First-principles data

* orthorhombic BaTiO₃(100) with a hexagonal HfB₂(10-11) overlayer: r2SCAN+rVV10 with HSE06 band edges (remark: this method failed a lab check: a barrier's change between two metals on one substrate) Ec − EF at the interface 0.460 eV, EF − Ev at the interface 3.06 eV
* rock-salt KF(100)/orthorhombic Ta₃N₅(110) junction: r2SCAN+rVV10 interface separation energy 0.715 J/m^2, smallest cross-interface atomic separation 2.08 angstrom, dipole-induced potential shift at the interface -2.65 eV
* hexagonal NiAs(10-10)/cubic InAs(110) junction: r2SCAN+rVV10 smallest cross-interface atomic separation 2.43 angstrom, dipole-induced potential shift at the interface 0.522 eV
* tetragonal InGaP₂(112) [zincblende (110)]/cubic Ge(110) junction, coincidence cell 2: r2SCAN+rVV10 interface separation energy 2.14 J/m^2, smallest cross-interface atomic separation 2.36 angstrom, dipole-induced potential shift at the interface -0.131 eV
* cubic SrHg(111)/trigonal CaMg₂As₂(0001) junction: r2SCAN+rVV10 (remark: this method failed a lab check: work of separation) interface separation energy 0.863 J/m^2
* Ca₂YNbO₆ in P2₁/c, #14: r2SCAN meta-GGA mass density 4.55 g/cm³, ΔE vs. competing phases 10 meV/atom, crystal binding energy relative to isolated atoms 6.57 eV atom⁻¹
* hexagonal NbSe₂(0001)/cubic HfO₂(111) junction: r2SCAN+rVV10 (remark: this method failed a lab check: work of separation) interface separation energy 0.508 J/m^2
* α-Al(111)/rhombohedral KPrTe₂(10-14) junction: r2SCAN+rVV10 smallest cross-interface atomic separation 2.75 angstrom, dipole-induced potential shift at the interface 0.338 eV